Computed values

Y2Cu4InGa3 in P-4m2 was studied in r2SCAN, where its ρλ along the worst axis equals 14.2 ×10⁻¹⁶ Ω m².

orthorhombic MoRh$_2$Pt in Ama2, orthorhombic was studied in r2SCAN, where its Mo 4d projected DOS at the Fermi level (states/eV per Mo atom) equals 0.81, its Rh 4d projected DOS at the Fermi level (states/eV per Rh atom) equals 0.95 and its Pt 5d projected DOS at the Fermi level (states/eV per Pt atom) equals 0.59.

Within r2SCAN, tetragonal CuInTeO$_6$ in P4$_2$nm, tetragonal is found to have a bulk modulus B$_0$ of 180 GPa.

Ta2SiC in P63/mmc was studied in r2SCAN, where its mean Bader effective charge Q$_B$ of Ta equals 1.47 e, its mean Bader effective charge Q$_B$ of Si equals -0.96 e and its mean Bader effective charge Q$_B$ of C equals -1.97 e.

Within r2SCAN, Ag2Au6Sn in C2/m is found to have a L* (CIELAB colour) of 89, an a* value of -1, a b* (CIELAB color) of 13 and a C*$_{ab}$ of 13.

tetragonal Li$_2$PuPN in I4/mcm, tetragonal was studied in r2SCAN, where its effective mass of electrons in the (001) plane equals 0.23 mₑ and its electron m* (∥ c) equals 11 mₑ.

Fr2LiTlBr6 in Fm-3m was studied in r2SCAN+rVV10, where its EFG V$_{zz}$ (Fr) equals 0.00 ×10²¹ V/m², its EFG V$_{zz}$ (Li) equals 0.00 ×10²¹ V/m², its EFG V$_{zz}$ (Tl) equals 0.00 ×10²¹ V/m², its EFG V$_{zz}$ (Br) equals 31.7 ×10²¹ V/m², its bromine electric field gradient (EFG) asymmetry parameter equals 0.00 and its Br NQCC (absolute value) equals 237 MHz.

Within r2SCAN, tetragonal Sc$_5$Mg$_2$Rh$_2$Pd in P4/mbm, tetragonal is found to have an ε$_2$^inter(3 eV) of 10 and an ε$_2$^inter(5 eV) of 9.3.